Calculated properties

| Crystal | Space group | System | Functional | Remark | Result |
|---|---|---|---|---|---|
| inward diffusion of B at the Si-terminated C49-TiSi2(021) surface | - | axes a < c < b, 1.2 B atoms/nm², from its most stable site on the surface to that up to 2.37 Å deep | BEEF-vdW + harmonic transition-state theory on rescaled rev-vdW-DF2 geometries and vibrations | not checked against measurements; the real surface would probably be partly covered by its own adatoms; the saddle leads to a state with a displaced host atom | log₁₀(k/s⁻¹) at 200 °C -2.3; log₁₀(k/s⁻¹) at 300 °C 0.4; log₁₀(k/s⁻¹) at 400 °C 2.3 |
| Zr3Al | Pm-3m, no. 221 | complex of interstitial C and a vacant Zr site | RPBE + defect scattering theory | not checked against measurements; probably only metastable against splitting into two defects | dρ_0/dc (c → 0) 51.4 μΩ cm per at.% |
| AlN(000-1) surface with hydrogen adatoms | - | reaction H* → H(g) (desorption of a radical) at a surface N atom, H on 3 of every 4 surface atoms, 1.00 nm² slab cell | r2SCAN+rVV10 | not checked against measurements | desorption energy (E_des) 4.73 eV |
| 4H-SiC | - | complex of F replacing C and a vacant Si site, 4H polytype, charge -3, on the Si site with 4 C at 1.88 to 1.89 Å and the C site with 4 Si at 1.88 to 1.90 Å, atom: Si with 1 F at 1.62 Å and 3 C at 1.83 to 1.88 Å, 1.6 Å from the defect | DFT (r2SCAN) | - | QTAIM atomic charge of Si in the ground state 2.85 e; Δq_Bader(Si) relative to the pristine bulk 0.11 e |